Within DFT (PBEsol), cluster of 4 Re atoms on Ti(0001) (lowest-energy structure found, unreacted with the surface) (remark: the same calculation in r2SCAN+rVV10 missed its lab check; includes a change of the slab's own moment; the program warned about an electronic state; the slab's magnetism may be an artefact) is found to have an E_b/n relative to isolated adatoms (positive = attractive) of 0.32 eV and a detachment energy of one atom to an isolated adatom of 0.58 eV.